Computed values

Q: What does LAK on r²SCAN geometries give for an In atom (neighbours O at 2.08, 2.14, 2.18, 2.19 and 2.27 Å; H at 1.90 Å; nearest metal Ga at 2.98 Å; 1.9 Å from the defect) at an O vacancy holding two H (charge 0; as two H on metals; the missing O was bonded to 3 In and 1 Zn; nearest metals In at 1.8 Å, Zn at 2.0 Å, In at 2.2 Å, In at 2.6 Å and Ga at 3.5 Å) in amorphous InGaZnO₄ (remark: such values missed their lab check, which had only other elements; a learned potential made the glass; includes a lasting rearrangement of the glass)?
A: The quadrupole coupling C_Q of ¹¹⁵In is -151 MHz and the field-gradient asymmetry η is 0.64.